{"formula": "BeMnTe2", "sg": "Cm, monoclinic", "xc": "MACE-MPA-0 (machine-learned potential)", "remark": "not the ground state; doubtful: the cell and its end members may not have kept one structure", "energy of mixing from BeTe and MnTe in the F-43m structure [meV/atom]": 53.28}